First-principles data

In$_{2}$Ge (No. 225) by r²SCAN -> volume 26.5 Å³ per atom